DFT results

Na4LiPa3Se8 (space group R-3m); r2SCAN+rVV10; Pa 6d PDOS per atom integrated over occupied states: 2.4; Pa 5f PDOS per atom integrated over occupied states: 1.8; centre of gravity of the occupied Pa 5f states with respect to the Fermi energy: -1.12 eV; Se 4p PDOS per atom integrated over occupied states: 4.7; centre of gravity of the occupied Se 4p states with respect to the Fermi energy: -3.48 eV
LaCo3Ga2 (space group P6/mmm); DFT-r2SCAN; Ga 4s PDOS per atom integrated over occupied states: 1.1; centre of gravity of the occupied Ga 4s states with respect to the Fermi energy: -7.18 eV; Ga 4p PDOS per atom integrated over occupied states: 2.4; centre of gravity of the occupied Ga 4p states with respect to the Fermi energy: -3.49 eV
BaZn2Ga2 (space group P4/nmm); DFT-r2SCAN; Ba 5p PDOS per atom integrated over occupied states: 6.0; centre of gravity of the occupied Ba 5p states with respect to the Fermi energy: -13.28 eV; Zn 3d PDOS per atom integrated over occupied states: 10; centre of gravity of the occupied Zn 3d states with respect to the Fermi energy: -7.27 eV; Ga 4s PDOS per atom integrated over occupied states: 1.6; centre of gravity of the occupied Ga 4s states with respect to the Fermi energy: -5.91 eV
cubic ScF3; DFT-r2SCAN; Sc 3d PDOS per atom integrated over occupied states: 1.0; occupied Sc 3d band centre relative to the VBM: -2.01 eV; F 2p PDOS per atom integrated over occupied states: 5.6; occupied F 2p band centre relative to the VBM: -1.27 eV
KBa2IrO4 (space group I4/mmm); DFT-r2SCAN; O 2p PDOS per atom integrated over occupied states: 5.1; occupied O 2p band centre relative to the VBM: -3.49 eV
C22H30N4O12Zn3 (space group P-1); r2SCAN+rVV10; C 2p PDOS per atom integrated over occupied states: 2.6; occupied C 2p band centre relative to the VBM: -5.35 eV; O 2p PDOS per atom integrated over occupied states: 4.8; occupied O 2p band centre relative to the VBM: -3.68 eV
Sc5BTe4 (space group I4/m); DFT-r2SCAN; Te 5p PDOS per atom integrated over occupied states: 4.7; centre of gravity of the occupied Te 5p states with respect to the Fermi energy: -3.97 eV
Ba8SbP4 (space group C2/m); r2SCAN+rVV10; P 3p PDOS per atom integrated over occupied states: 5.0; centre of gravity of the occupied P 3p states with respect to the Fermi energy: -1.48 eV